{"compound": "wurtzite zinc oxide", "system": "phosphorus incorporated on the oxygen sublattice, charge 0, 1 unpaired e⁻, defect conc. 1E20/cm³", "method": "HSE06 (partly with r²SCAN force constants) + T-matrix and Boltzmann transport", "remark": "the same calculation in r2SCAN missed its lab check; leaves out scattering by the defect's spin or reorientation; the change in the bonds probably reaches beyond the atoms calculated; the longest shear waves are probably too slow", "mode-averaged phonon-defect scattering rate at 0.5 THz with only the interatomic force constants (IFCs) perturbed [ns⁻¹]": 0.23, "mode-averaged phonon-defect scattering rate at 1 THz with only the interatomic force constants (IFCs) perturbed [ns⁻¹]": 3.4}
{"compound": "3C-silicon carbide", "space_group": "F-43m, cubic", "system": "tungsten incorporated on the carbon sublattice, q = +4, W relaxed off-site to a vacancy–interstitial-like geometry, no electron–phonon scattering, defect density 1e20 cm⁻³", "method": "r²SCAN + T-matrix and Boltzmann transport", "remark": "this method missed its lab check on dopants that give free carriers; the defect's scattering is probably a little low", "mode-averaged phonon-defect scattering rate at 2 THz with only the interatomic force constants (IFCs) perturbed [ns⁻¹]": 1.4, "mode-averaged phonon-defect scattering rate at 3 THz with only the interatomic force constants (IFCs) perturbed [ns⁻¹]": 11, "mode-averaged phonon-defect scattering rate at 4 THz with only the interatomic force constants (IFCs) perturbed [ns⁻¹]": 110, "mode-averaged phonon-defect scattering rate at 6 THz with only the interatomic force constants (IFCs) perturbed [ns⁻¹]": 220, "mode-averaged phonon-defect scattering rate at 8 THz with only the interatomic force constants (IFCs) perturbed [ns⁻¹]": 200, "mode-averaged phonon-defect scattering rate at 12 THz with only the interatomic force constants (IFCs) perturbed [ns⁻¹]": 240}
{"compound": "wurtzite AlN", "space_group": "P63mc", "system": "H on N's site, charge +2, no free-carrier scattering, 1e20 defects/cm³", "method": "PBEsol (partly with r²SCAN force constants) + T-matrix and Boltzmann transport", "remark": "the same calculation in r2SCAN missed its lab check on dopants that give free carriers; the defect's scattering is probably a little low", "mode-averaged phonon-defect scattering rate at 2 THz with only the interatomic force constants (IFCs) perturbed [ns⁻¹]": 0.62, "mode-averaged phonon-defect scattering rate at 3 THz with only the interatomic force constants (IFCs) perturbed [ns⁻¹]": 6.4, "mode-averaged phonon-defect scattering rate at 4 THz with only the interatomic force constants (IFCs) perturbed [ns⁻¹]": 100, "mode-averaged phonon-defect scattering rate at 6 THz with only the interatomic force constants (IFCs) perturbed [ns⁻¹]": 140, "mode-averaged phonon-defect scattering rate at 8 THz with only the interatomic force constants (IFCs) perturbed [ns⁻¹]": 120, "mode-averaged phonon-defect scattering rate at 12 THz with only the interatomic force constants (IFCs) perturbed [ns⁻¹]": 100}
{"compound": "zinc-blende InP", "space_group": "F-43m", "system": "interstitial F, charge -1, no free-carrier scattering, 1e20 defects/cm³", "method": "r²SCAN + T-matrix and Boltzmann transport", "remark": "this method missed its lab check on dopants that give free carriers; the defect's scattering is probably a little low", "mode-averaged phonon-defect scattering rate at 0.5 THz with only the interatomic force constants (IFCs) perturbed [ns⁻¹]": 0.034, "mode-averaged phonon-defect scattering rate at 1 THz with only the interatomic force constants (IFCs) perturbed [ns⁻¹]": 0.82, "mode-averaged phonon-defect scattering rate at 1.5 THz with only the interatomic force constants (IFCs) perturbed [ns⁻¹]": 8.4, "mode-averaged phonon-defect scattering rate at 2 THz with only the interatomic force constants (IFCs) perturbed [ns⁻¹]": 30, "mode-averaged phonon-defect scattering rate at 3 THz with only the interatomic force constants (IFCs) perturbed [ns⁻¹]": 26}
{"compound": "alpha-Al2O3", "space_group": "R-3c", "system": "N on O's site, charge +5, N relaxed off the site, like an interstitial beside a vacancy, no free-carrier scattering, 1e20 defects/cm³", "method": "HSE06 (partly with r²SCAN force constants) + T-matrix and Boltzmann transport", "remark": "the same calculation in r2SCAN missed its lab check on dopants that give free carriers; the defect's scattering is probably a little low", "mode-averaged phonon-defect scattering rate at 2 THz with only the interatomic force constants (IFCs) perturbed [ns⁻¹]": 3.7, "mode-averaged phonon-defect scattering rate at 3 THz with only the interatomic force constants (IFCs) perturbed [ns⁻¹]": 20, "mode-averaged phonon-defect scattering rate at 4 THz with only the interatomic force constants (IFCs) perturbed [ns⁻¹]": 90, "mode-averaged phonon-defect scattering rate at 6 THz with only the interatomic force constants (IFCs) perturbed [ns⁻¹]": 390, "mode-averaged phonon-defect scattering rate at 8 THz with only the interatomic force constants (IFCs) perturbed [ns⁻¹]": 350, "mode-averaged phonon-defect scattering rate at 12 THz with only the interatomic force constants (IFCs) perturbed [ns⁻¹]": 340}
{"compound": "rhombohedral indium gallium zinc oxide (ZnInGaO4)", "space_group": "R3m, rhombohedral", "system": "magnesium incorporated on the indium sublattice, ordered cell, defect charge +1, defect density 1e20 cm⁻³, scattering by free carriers not included", "method": "r²SCAN + T-matrix and Boltzmann transport", "remark": "this method missed its lab check on dopants that give free carriers; the defect's scattering is probably a little low; the real, disordered material conducts heat much less well", "mode-averaged phonon-defect scattering rate at 0.5 THz with only the interatomic force constants (IFCs) perturbed [ns⁻¹]": 0.078, "mode-averaged phonon-defect scattering rate at 1 THz with only the interatomic force constants (IFCs) perturbed [ns⁻¹]": 1.2, "mode-averaged phonon-defect scattering rate at 1.5 THz with only the interatomic force constants (IFCs) perturbed [ns⁻¹]": 8.0, "mode-averaged phonon-defect scattering rate at 2 THz with only the interatomic force constants (IFCs) perturbed [ns⁻¹]": 23, "mode-averaged phonon-defect scattering rate at 3 THz with only the interatomic force constants (IFCs) perturbed [ns⁻¹]": 61, "mode-averaged phonon-defect scattering rate at 4 THz with only the interatomic force constants (IFCs) perturbed [ns⁻¹]": 93}
{"compound": "zinc-blende GeSi", "space_group": "F-43m", "system": "interstitial H, ordered model, charge +1, no free-carrier scattering, 1e20 defects/cm³", "method": "HSE06 (partly with r²SCAN force constants) + T-matrix and Boltzmann transport", "remark": "the same calculation in r2SCAN missed its lab check on dopants that give free carriers; the real, disordered material conducts heat much less well; rough, as an atom is too loosely held to be harmonic", "mode-averaged phonon-defect scattering rate at 0.5 THz with only the interatomic force constants (IFCs) perturbed [ns⁻¹]": 0.0019, "mode-averaged phonon-defect scattering rate at 1 THz with only the interatomic force constants (IFCs) perturbed [ns⁻¹]": 0.033, "mode-averaged phonon-defect scattering rate at 1.5 THz with only the interatomic force constants (IFCs) perturbed [ns⁻¹]": 0.27, "mode-averaged phonon-defect scattering rate at 2 THz with only the interatomic force constants (IFCs) perturbed [ns⁻¹]": 6.7, "mode-averaged phonon-defect scattering rate at 3 THz with only the interatomic force constants (IFCs) perturbed [ns⁻¹]": 46, "mode-averaged phonon-defect scattering rate at 4 THz with only the interatomic force constants (IFCs) perturbed [ns⁻¹]": 16}
{"compound": "MgO", "space_group": "Fm-3m", "system": "N on O's site, charge +1, 2 unpaired electrons, no free-carrier scattering, 1e20 defects/cm³", "method": "r²SCAN + T-matrix and Boltzmann transport", "remark": "this method missed its lab check on dopants that give free carriers; the defect's scattering is probably a little low; leaves out scattering by the defect's spin or reorientation", "mode-averaged phonon-defect scattering rate at 2 THz with only the interatomic force constants (IFCs) perturbed [ns⁻¹]": 2.3, "mode-averaged phonon-defect scattering rate at 3 THz with only the interatomic force constants (IFCs) perturbed [ns⁻¹]": 13, "mode-averaged phonon-defect scattering rate at 4 THz with only the interatomic force constants (IFCs) perturbed [ns⁻¹]": 41, "mode-averaged phonon-defect scattering rate at 6 THz with only the interatomic force constants (IFCs) perturbed [ns⁻¹]": 110, "mode-averaged phonon-defect scattering rate at 8 THz with only the interatomic force constants (IFCs) perturbed [ns⁻¹]": 120, "mode-averaged phonon-defect scattering rate at 12 THz with only the interatomic force constants (IFCs) perturbed [ns⁻¹]": 130}
{"compound": "beta-Ga2O3", "space_group": "C2/m", "system": "Al on Ga's site, tetrahedral Ga site, neutral, 1e20 defects/cm³", "method": "HSE06 (partly with r²SCAN force constants) + T-matrix and Boltzmann transport", "remark": "the same calculation in r2SCAN missed its lab check; the longest shear waves are probably too slow", "mode-averaged phonon-defect scattering rate at 1 THz with only the interatomic force constants (IFCs) perturbed [ns⁻¹]": 0.0075}
{"compound": "wurtzite gallium nitride", "space_group": "P6_3mc, hexagonal", "system": "antimony incorporated on the gallium sublattice, N_defect = 1E+20 cm-3, zero defect charge", "method": "r²SCAN + T-matrix and Boltzmann transport", "remark": "this method missed its lab check", "mode-averaged phonon-defect scattering rate at 1 THz with only the interatomic force constants (IFCs) perturbed [ns⁻¹]": 0.23, "mode-averaged phonon-defect scattering rate at 1.5 THz with only the interatomic force constants (IFCs) perturbed [ns⁻¹]": 1.5, "mode-averaged phonon-defect scattering rate at 2 THz with only the interatomic force constants (IFCs) perturbed [ns⁻¹]": 7.6, "mode-averaged phonon-defect scattering rate at 3 THz with only the interatomic force constants (IFCs) perturbed [ns⁻¹]": 140, "mode-averaged phonon-defect scattering rate at 4 THz with only the interatomic force constants (IFCs) perturbed [ns⁻¹]": 80, "mode-averaged phonon-defect scattering rate at 6 THz with only the interatomic force constants (IFCs) perturbed [ns⁻¹]": 51}
{"compound": "cubic carbon (C)", "space_group": "Fd-3m, cubic", "system": "yttrium at a substitutional site, charge state -1, free-carrier scattering neglected, defect concentration 1 × 10²⁰ cm⁻³", "method": "HSE06 (partly with r²SCAN force constants) + T-matrix and Boltzmann transport", "remark": "the same calculation in r2SCAN missed its lab check on dopants that give free carriers; from a small supercell, whose images affect the defect strongly", "mode-averaged phonon-defect scattering rate at 4 THz with only the interatomic force constants (IFCs) perturbed [ns⁻¹]": 7.7, "mode-averaged phonon-defect scattering rate at 6 THz with only the interatomic force constants (IFCs) perturbed [ns⁻¹]": 170, "mode-averaged phonon-defect scattering rate at 8 THz with only the interatomic force constants (IFCs) perturbed [ns⁻¹]": 690, "mode-averaged phonon-defect scattering rate at 12 THz with only the interatomic force constants (IFCs) perturbed [ns⁻¹]": 100, "mode-averaged phonon-defect scattering rate at 16 THz with only the interatomic force constants (IFCs) perturbed [ns⁻¹]": 170, "mode-averaged phonon-defect scattering rate at 24 THz with only the interatomic force constants (IFCs) perturbed [ns⁻¹]": 130}
{"compound": "cubic boron nitride (BN)", "space_group": "F-43m, cubic", "system": "carbon incorporated on the boron sublattice, charge 0, 1 unpaired e⁻, defect conc. 1E20/cm³", "method": "HSE06 (partly with r²SCAN force constants) + T-matrix and Boltzmann transport", "remark": "the same calculation in r2SCAN missed its lab check; leaves out scattering by the defect's spin or reorientation", "mode-averaged phonon-defect scattering rate at 3 THz with only the interatomic force constants (IFCs) perturbed [ns⁻¹]": 0.038, "mode-averaged phonon-defect scattering rate at 4 THz with only the interatomic force constants (IFCs) perturbed [ns⁻¹]": 0.13, "mode-averaged phonon-defect scattering rate at 6 THz with only the interatomic force constants (IFCs) perturbed [ns⁻¹]": 0.71, "mode-averaged phonon-defect scattering rate at 8 THz with only the interatomic force constants (IFCs) perturbed [ns⁻¹]": 2.7, "mode-averaged phonon-defect scattering rate at 12 THz with only the interatomic force constants (IFCs) perturbed [ns⁻¹]": 25, "mode-averaged phonon-defect scattering rate at 16 THz with only the interatomic force constants (IFCs) perturbed [ns⁻¹]": 63}